Simulation summary

La4Si4I3 [C2/m] by r2SCAN+rVV10 -> electrons per atom (filled shells, I 5p) 5.2, band centre from the Fermi level (filled shells, I 5p) -4.15 eV
(NH4)2SO3·H2O [No. 14] by r2SCAN+rVV10 -> electrons per atom (filled shells, N 2p) 4.3, band centre from the valence band top (filled shells, N 2p) -7.50 eV, electrons per atom (filled shells, H 1s) 0.4, band centre from the valence band top (filled shells, H 1s) -7.72 eV, electrons per atom (filled shells, S 3p) 2.1, band centre from the valence band top (filled shells, S 3p) -4.83 eV
Bi6SiTe10 [No. 166] by r2SCAN+rVV10 -> electrons per atom (filled shells, Bi 6s) 2.0, band centre from the valence band top (filled shells, Bi 6s) -10.93 eV, electrons per atom (filled shells, Bi 6p) 2.6, electrons per atom (filled shells, Si 3p) 2.2, electrons per atom (filled shells, Te 5s) 1.9, band centre from the valence band top (filled shells, Te 5s) -10.89 eV
Bi4O5F2 [No. 4] by r2SCAN -> electrons per atom (filled shells, Bi 6s) 1.7, band centre from the valence band top (filled shells, Bi 6s) -8.03 eV, electrons per atom (filled shells, Bi 6p) 1.4, band centre from the valence band top (filled shells, Bi 6p) -3.20 eV, electrons per atom (filled shells, O 2p) 5.0, band centre from the valence band top (filled shells, O 2p) -2.29 eV
Zr3NiIr2ZnGa2 [Amm2] by r2SCAN -> electrons per atom (filled shells, Zr 4d) 3.1, band centre from the Fermi level (filled shells, Zr 4d) -2.65 eV, electrons per atom (filled shells, Ni 3d) 8.9, band centre from the Fermi level (filled shells, Ni 3d) -1.93 eV, electrons per atom (filled shells, Ir 5d) 8.0, band centre from the Fermi level (filled shells, Ir 5d) -3.18 eV
Tl2HgPdF6 [Fm-3m] by r2SCAN -> electrons per atom (filled shells, Pd 4d) 8.3, band centre from the valence band top (filled shells, Pd 4d) -2.24 eV, electrons per atom (filled shells, F 2p) 5.7, band centre from the valence band top (filled shells, F 2p) -4.26 eV
Ni4Pd5Cu [No. 123] by r2SCAN -> electrons per atom (filled shells, Ni 3d) 8.7, band centre from the Fermi level (filled shells, Ni 3d) -1.99 eV, electrons per atom (filled shells, Pd 4d) 9.3, band centre from the Fermi level (filled shells, Pd 4d) -3.17 eV, electrons per atom (filled shells, Cu 3d) 9.8, band centre from the Fermi level (filled shells, Cu 3d) -2.31 eV
Ru2AlGe [No. 225] by r2SCAN -> electrons per atom (filled shells, Ge 4p) 2.6, band centre from the Fermi level (filled shells, Ge 4p) -4.72 eV